Computed values

[GGA-PBEsol] amorphous SiO2 with 4.1 OH/nm², band of the skeletal bend at N bonded to two C and Hf (mixed with the skeletal bend at Hf bonded to N and three O; one mode per cell) at the reacting site after the step (O)2Hf(NEtMe)2* + H2O → (O)2Hf(NEtMe)(OH)* + HNEtMe (earlier: Hf(NEtMe)4 binds at O-H and loses NEtMe as HNEtMe, then the grafted group loses NEtMe as HNEtMe to another O-H), 1.5 nm² cell (remark: such values missed their lab check in r2SCAN+rVV10; one small patch, and a learned potential made the glass; the product may have lower forms): ω_harm = 421 1/cm
[r²SCAN] polar orthorhombic HfO2 (No. 29), defect pair of carbon on the oxygen site and carbon on the oxygen site, charge +4, at a 4-fold site of O, C1 symmetry, local vibrational mode: the 2nd highest of 4 (remark: its lab check passed, but had no case like this): harmonic vibrational wavenumber = 1089 1/cm, harmonic frequency with both ¹²C atoms of the defect replaced by ¹³C = 1057 1/cm